Q: What does r2SCAN meta-GGA give for AgGa5Y6 (space group Cmmm)?
A: The imaginary part of the dielectric constant due to interband transitions at 0.5 eV is 25, the imaginary part of the dielectric constant due to interband transitions at 0.75 eV is 15, the imaginary part of the dielectric constant due to interband transitions at 1 eV is 19, the imaginary part of the dielectric constant due to interband transitions at 1.25 eV is 33, the imaginary part of the dielectric constant due to interband transitions at 1.5 eV is 37 and the imaginary part of the dielectric constant due to interband transitions at 2 eV is 25.